First-principles data

Sr4ZnCdP2As2 in #6 was studied in PBEsol, where its hole mass (harmonic mean over directions) equals 0.122 m_e, its shear modulus (Hill average) equals 16.48 GPa, its Young's modulus (Hill average) equals 43.15 GPa, its highest zone-centre vibration of the computed cell equals 345.3 cm⁻¹, its Poisson's ratio (Hill average) equals 0.309 and its longitudinal speed of sound in a polycrystal equals 3.675 km/s.
Within PBEsol, germanium ditelluride in #164 is found to have a lattice constant a of 4.094 Å, a lattice constant c of 5.510 Å, a density of 6.805 g/cm³, a mean distance to the nearest neighbour of 2.884 Å and a mean distance from Te to its 6 nearest neighbours of 3.059 Å.
KLiMgTe2 in #119 was studied in PBEsol, where its hole mass (harmonic mean over directions) equals 0.649 m_e, its shear modulus (Hill average) equals 8.05 GPa, its Young's modulus (Hill average) equals 21.33 GPa, its elastic constant C11 equals 46.50 GPa and its elastic constant C12 equals 7.12 GPa.
Within mBJ, Ge3Si5 in R3m (+1.6% uniaxial strain along [0001], other dimensions held) is found to have a computed smallest direct gap of 1.431 eV.
Within Stillinger-Weber (force field), HgZn4S5 in #82 (-0.8% biaxial strain in the (001) plane) is found to have a volume of 20.7 Å³/atom.
PtZnAu2 in #139 was studied in r2SCAN, where its volume equals 16.1 Å³/atom.
CaAl2SiSn in #156 (on the lattice of SrAl2SiSn) was studied in r2SCAN (remark: doubtful), where its resistivity at 300 K equals 93.8 μΩ cm.
VGeAs in #107 was studied in r2SCAN (remark: without LO-TO splitting), where its highest zone-center phonon equals 246 cm-1.
Within PBEsol, In3Al4P7 in #160 (remark: without LO-TO splitting) is found to have a highest zone-center phonon of 460 cm-1.
Within PBEsol, CdNi2Ga in P4/mmm is found to have an elastic constant C13 of 132.0 GPa, an elastic constant C33 of 179.9 GPa, an elastic constant C44 of 83.61 GPa, a Drude plasma energy (mean over directions) of 6.295 eV, a Drude plasma energy (in the basal plane) of 6.242 eV and a Drude plasma energy (along c) of 6.398 eV.
BaTiAs2O8 in #12 was studied in PBEsol (remark: without LO-TO splitting), where its highest zone-center phonon equals 918 cm-1.
Within OFR2, InB2As3 in #44 is found to have a computed band gap of 0.25 eV.